Calculated properties

* HgAlInS2Se2 (space group C2), Ga_Hg, 1/5 substitution: r²SCAN (remark: doubtful: it includes the strain energy of another functional's geometry) substitution energy 0.22 eV
* Cu4InAu3Sn4 (space group P4mm), Cd_Au (site 3 of 3), 1/6 substitution: GGA-PBE substitution energy 0.40 eV
* YGaAl4N6 (space group Cm), Pb_Al (site 2 of 4), 1/8 substitution: DFT-LDA (remark: doubtful: it includes the strain energy of another functional's geometry) substitution energy 5.32 eV
* NaLiNb2Br12 (space group Pc), Te_Br (site 4 of 12), 1/24 substitution: PBE+D3(BJ) substitution energy 2.23 eV